compound & system & functional & Cr displacement from the ideal lattice site [Å] \\
\hline
zinc-blende aluminum monophosphide & Cr on the Al site (CrAl), charge state +1, 2 unpaired electrons & r²SCAN & 0.00 \\
B4 zinc monoxide & Cr on the Zn site (CrZn), charge state +2, 2 unpaired electrons & r²SCAN & 0.01 \\